r²SCAN + T-matrix run on c-boron nitride, Mg_i, q = +2 (remark: not checked against measurements; the defect's scattering is probably a little low; a charged defect's resonance can depend on the cell's size) finished: f_res,min from the phonon scattering phase shifts, sharp or broad resonance = 9.3 THz